Calculated properties

crystal  symmetry  case  functional  result
NbIn₄  Im3̄m, no. 229  -  r2SCAN  enthalpy of formation -0.01 eV atom⁻¹
Y₃Au₃Bi₄  I4̄3d, no. 220  -  r2SCAN+rVV10  K0 81 GPa
(NO)(PF6)  P1  -  r2SCAN+rVV10  G 11 GPa; Young's modulus 30 GPa
C14 Laves phase CaCd₂  -  -  r2SCAN  G 28 GPa; Young's modulus 69 GPa
Sr₂La₂PtZnPb₂  P4̄m2, no. 115  -  r2SCAN  mean atomic volume 29.9 Å³/atom
GaSi₄As  Imm2, no. 44  -  r2SCAN  G 61 GPa; Young's modulus 148 GPa
SiB2O5  Pbam  -  r2SCAN  mean atomic volume 7.6 Å³/atom
Mg₃Rh₄Al(102) surface  I4₁/amd, no. 141  -  r2SCAN  workfunction 4.38 eV
half-Heusler ZrRhBi  -  gap: HSE06, wavelength: 365, period: 100, width: 30, height: 150  Meep, on r2SCAN with the gap of HSE06  wire-grid polarizer extinction ratio at 365 nm 44.5 dB; optical transmission through the wire-grid polarizer (WGP) at 365 nm 62 %
nickel orthosilicate spinel  -  temperature: 300  HSE06  τ_4ph⁻¹/τ_tot⁻¹ for heat-carrying phonons at room temperature (HSE06, Boltzmann equation) 2.9 %; Λ50 at room temperature (phonon BTE, HSE06) 115.4 nm; κL enhancement of the isotopically pure crystal over natural abundance at room temperature in HSE06 2.5 %
Ge₂Se₃  P6₃/mmc, no. 194  -  vdW-DF-cx  magnetic moment 0.00 Bohr magnetons per atom
Ga₃Si₂As₃  R3m, no. 160  -  r2SCAN  magnetic moment 0.00 Bohr magnetons per atom
Na₆Be₃(BO₃)₄  R3c, no. 161  -  r2SCAN  high-frequency dielectric constant ε∞ (r2SCAN) 2.28
CuSeS  P213  spin-orbit: if heavy  phonons alone in r2SCAN, at 300 K  r2SCAN electron-phonon resistivity at room temperature, SOC-corrected where applicable 47.25 micro-ohm cm; electron mean free path λ at room temperature (r2SCAN, with any SOC correction) 3.6 nm
Cs₂CdSn(100) surface  P4₂/m, no. 84  -  r2SCAN+rVV10  surface energy γ 0.32 J/m^2
Ga₆ON₅  P3m1, no. 156  wavelength: 555, thickness: 200  PBEsol  minimum plasma frequency over polarization directions 1.08 eV; ωp,mid/ωp,max (principal values) 1; optical reflectivity at a wavelength of 555 nm 16 %; negative of the ratio of the real to the imaginary part of the permittivity at 555 nm 0.00; lightness index L* 46; color coordinate a* 10